Computed values

r²SCAN+rVV10 gives Ge3Te4 (C2/m) a second-order elastic constant C44 of 14.9 GPa, a second-order elastic constant C55 of 18.1 GPa, a second-order elastic constant C66 of 23.9 GPa, a second-order elastic constant C15 of 2.0 GPa, a second-order elastic constant C25 of 1.3 GPa and a second-order elastic constant C35 of 1.0 GPa.
r2SCAN gives MgPtB2O6 (R-3) a second-order elastic constant C15 of 10.6 GPa.
r²SCAN+U predicts that VNbO4 (P2/c) has a second-order elastic constant C44 of 78.9 GPa, a second-order elastic constant C55 of 112 GPa, a second-order elastic constant C66 of 66.9 GPa, a second-order elastic constant C15 of -2.0 GPa, a second-order elastic constant C25 of -13.9 GPa and a second-order elastic constant C35 of -37.3 GPa.
r2SCAN predicts that Ti3La2O9 (P-1) has a second-order elastic constant C24 of -11.1 GPa, a second-order elastic constant C25 of 5.0 GPa, a second-order elastic constant C26 of -13.6 GPa, a second-order elastic constant C34 of -13.2 GPa, a second-order elastic constant C35 of -1.6 GPa and a second-order elastic constant C36 of -11.2 GPa.
r2SCAN gives PdHf2Si2 (C2/m) a second-order elastic constant C46 of 6.6 GPa.
r2SCAN predicts that Al3Rh2Fe (P4/mmm) has a second-order elastic constant C11 of 304 GPa, a second-order elastic constant C12 of 105 GPa, a second-order elastic constant C13 of 114 GPa, a second-order elastic constant C33 of 203 GPa, a second-order elastic constant C44 of 125 GPa and a second-order elastic constant C66 of 119 GPa.
r²SCAN+rVV10 gives EuCl3 (P21/m) a second-order elastic constant C46 of 0.5 GPa.
r2SCAN predicts that Rh3CrAs4 (Pm) has a second-order elastic constant C46 of -3.4 GPa.
r2SCAN gives YBi2TaO7 (Imma) a second-order elastic constant C44 of 95.6 GPa, a second-order elastic constant C55 of 54.3 GPa and a second-order elastic constant C66 of 76.0 GPa.
r2SCAN predicts that GaV4Ti (Cmmm) has a second-order elastic constant C11 of 227 GPa, a second-order elastic constant C12 of 95.5 GPa, a second-order elastic constant C13 of 49.1 GPa, a second-order elastic constant C22 of 214 GPa, a second-order elastic constant C23 of 98.5 GPa and a second-order elastic constant C33 of 209 GPa.
r²SCAN+U predicts that NiAg4F7 (P-1) has a second-order elastic constant C11 of 176 GPa, a second-order elastic constant C12 of 60.4 GPa, a second-order elastic constant C13 of 53.7 GPa, a second-order elastic constant C22 of 79.5 GPa, a second-order elastic constant C23 of 45.8 GPa and a second-order elastic constant C33 of 75.4 GPa.
r²SCAN+rVV10 gives BaTeF (C2/m) a second-order elastic constant C44 of 24.9 GPa, a second-order elastic constant C55 of 26.1 GPa, a second-order elastic constant C66 of 20.6 GPa, a second-order elastic constant C15 of 5.2 GPa, a second-order elastic constant C25 of -1.3 GPa and a second-order elastic constant C35 of 4.7 GPa.
r2SCAN predicts that Ge11Si18P3 (P1) has a second-order elastic constant C44 of 46.2 GPa, a second-order elastic constant C55 of 43.5 GPa, a second-order elastic constant C66 of 41.8 GPa, a second-order elastic constant C14 of -6.7 GPa, a second-order elastic constant C15 of 15.4 GPa and a second-order elastic constant C16 of -5.7 GPa.
r2SCAN predicts that ZnPd6Ba2As (C2/m) has a second-order elastic constant C46 of -11.7 GPa.
r2SCAN predicts that Ga3AuY2 (P3m1) has a second-order elastic constant C11 of 168 GPa, a second-order elastic constant C12 of 70.5 GPa, a second-order elastic constant C13 of 52.2 GPa, a second-order elastic constant C33 of 111 GPa, a second-order elastic constant C44 of 67.8 GPa and a second-order elastic constant C14 of -3.6 GPa.
r²SCAN+rVV10 predicts that GeAs2Te4 (Pnma) has a second-order elastic constant C44 of 0.6 GPa, a second-order elastic constant C55 of 15.6 GPa and a second-order elastic constant C66 of 32.2 GPa.